Q: What does one-shot HSE06 on r²SCAN+rVV10 orbitals and geometries give for a free-standing (101) film of 6 cation layers cut from anatase (I41/amd) TiO2 (2×1 cell, bare, doped with 1 Ca for Ti and 1 O vacancy per 39 Å² cell, dopants in the second cation layer) (remark: not checked against measurements; one-shot gaps come out too wide in this compound; the k-mesh can miss a band edge)?
A: The depth of the conduction band minimum below the vacuum level of the face near the dopants is 4.15 eV, the electron affinity (E_vac − E_C), far face is 4.20 eV and the theoretical band gap (counting any surface states) is 4.20 eV.

Q: What does ωB97M-V/SMD//B3LYP-D4 give for the first intermediate in the aqueous cleavage of the Si-N bond of SiF3-NHCH3 (a cluster model of SiCN) by HF with H3O⁺ (3 further explicit waters, etchant at 1 mol/L, its parts already together, associative path; at this point: adduct)?
A: The Si–N(leaving group) Wiberg bond index is 0.50, the IAO net charge q(Si) of the central atom is 2.04 e, the net atomic charge of the leaving N from IAO population analysis is -0.63 e and the WBI of the newly formed Si–O bond is 0.52.